B4 Ni1 Yb1 [No. 55] | r2SCAN | R(450 nm) 39 % | R(550 nm) 40 % | R(633 nm) 47 % | R(650 nm) 48 %